Computed values

According to r²SCAN, the (210) surface of spinel CdCr2O4 (space group Fd-3m) (remark: may be polar) has a surface energy of 1.81 J m-2.